Within DFT (r2SCAN), V$_3$GeN [#63] (+2.4% biaxial strain in the (001) plane) is found to have a density of states N(E) averaged over approximately E$_F$ ± 0.2 eV of 0.716 states/eV per atom, a strain energy E$_s$ of 10.62 meV/atom and an average in-plane stress (σ$_{xx}$ + σ$_{yy}$)/2 (tensile > 0) of 6.051 GPa.

Within DFT (LDA), Nb$_6$MoRu [#139] (+2.4% shear strain between [110] and [001]) is found to have a density of states N(E) averaged over approximately E$_F$ ± 0.2 eV of 0.654 states/eV per atom.

Y2AsBi [P4/mmm] was studied in DFT-PBEsol, where its density of states N(E) averaged over approximately E$_F$ ± 0.2 eV equals 0.119 states/eV per atom, its Voigt–Reuss–Hill shear modulus equals 42.49 GPa, its VRH-averaged elastic modulus E equals 105.9 GPa, its C$_{11}$ equals 123.2 GPa, its C$_{12}$ equals 65.39 GPa and its C$_{13}$ equals 19.33 GPa.

Within DFT-PBEsol, HfPd$_2$In [#123] (-1.5% uniaxial strain along [100]) is found to have a density of states N(E) averaged over approximately E$_F$ ± 0.2 eV of 0.501 states/eV per atom, a mean carrier speed at the Fermi energy of 4.217 10⁵ m/s, a strain energy E$_s$ of 1.120 meV/atom and a uniaxial stress (tension positive) of -1.139 GPa.

Within vdW-DF2, Ru$_3$Pt$_2$NiAl$_2$ [#123] is found to have a density of states N(E) averaged over approximately E$_F$ ± 0.2 eV of 0.938 states/eV per atom.

CaLaAuGa [#216] was studied in SCAN+rVV10, where its density of states N(E) averaged over approximately E$_F$ ± 0.2 eV equals 0.569 states/eV per atom and its mean carrier speed at the Fermi energy equals 5.419 10⁵ m/s.

Co$_2$Ag$_3$Al$_2$ [#12] was studied in DFT-PBEsol, where its density of states N(E) averaged over approximately E$_F$ ± 0.2 eV equals 0.643 states/eV per atom.

Within DFT-PBEsol, CeMgPO [#166] is found to have a density of states N(E) averaged over approximately E$_F$ ± 0.2 eV of 1.640 states/eV per atom, a spin polarization near the Fermi level of 94.44 % and a highest spin moment of any atom of 0.855 μ_B.

bcc Al (at 2.5 GPa) was studied in OFR2, where its density of states N(E) averaged over approximately E$_F$ ± 0.2 eV equals 0.402 states/eV per atom and its mean carrier speed at the Fermi energy equals 15.90 10⁵ m/s.

Within DFT (LDA), B$_4$P$_2$BiSb [#156] is found to have a density of states N(E) averaged over approximately E$_F$ ± 0.2 eV of 0.093 states/eV per atom.

Within r2SCAN+rVV10, RuNiCu$_3$Al$_5$ [#99] is found to have a density of states N(E) averaged over approximately E$_F$ ± 0.2 eV of 0.205 states/eV per atom.

Within DFT-PBEsol, Ca$_2$NiAu$_3$Ga$_4$ [#115] (+1.2% biaxial strain in the (100) plane) is found to have a density of states N(E) averaged over approximately E$_F$ ± 0.2 eV of 0.476 states/eV per atom and an average in-plane stress (σ$_{xx}$ + σ$_{yy}$)/2 (tensile > 0) of 1.477 GPa.

Mn [#225] (at 10 GPa) was studied in WC, where its density of states N(E) averaged over approximately E$_F$ ± 0.2 eV equals 1.388 states/eV per atom, its mean carrier speed at the Fermi energy equals 4.237 10⁵ m/s and its relative enthalpy ΔH vs. the P63/mmc polymorph equals 21.16 meV/atom.

Within DFT (r2SCAN), Au$_3$BiTe$_4$ [#12] (on the lattice of Ag3BiTe4) is found to have a density of states N(E) averaged over approximately E$_F$ ± 0.2 eV of 0.320 states/eV per atom.

Within DFT (r2SCAN), TaTiMn4B2 [Amm2] (+1.6% uniaxial strain along [100]) (remark: doubtful) is found to have a density of states N(E) averaged over approximately E$_F$ ± 0.2 eV of 0.589 states/eV per atom, a spin polarization near the Fermi level of 3.43 %, a highest spin moment of any atom of 2.605 μ_B, a strain energy E$_s$ of 2.638 meV/atom and a uniaxial stress (tension positive) of 4.540 GPa.

Within DFT (r2SCAN), rock salt YSe [#225] (at 3 GPa) is found to have a density of states N(E) averaged over approximately E$_F$ ± 0.2 eV of 0.471 states/eV per atom and a mean carrier speed at the Fermi energy of 8.874 10⁵ m/s.